DFT results

aqueous [GaCl(H2O)5]²⁺, octahedral, singlet
functional: B3LYP-D4/C-PCM with no outer waters
bond length from Ga to Cl: 2.242 Å
shortest bond length from Ga to water: 2.024 Å
longest bond length from Ga to water: 2.042 Å

[GaCl(OH)(H2O)4]⁺(aq), octahedral, singlet
functional: B3LYP-D4/C-PCM with no outer waters
bond length from Ga to Cl: 2.275 Å
bond length from Ga to hydroxide: 1.859 Å
shortest bond length from Ga to water: 2.084 Å
longest bond length from Ga to water: 2.101 Å